First-principles data

When the dissociation of adsorbed SiH2I into adsorbed SiHI and H on Mo(110) is calculated with rev-vdW-DF2 (remark: not checked against measurements), the reaction energy with each species adsorbed separately is -0.46 eV. When the reaction CH2CCHC* + O* → CHCCHC* + OH* on Ru(0001) is calculated with optB88-vdW//rev-vdW-DF2 (remark: not checked against measurements), the reaction energy with each species adsorbed separately is 0.53 eV.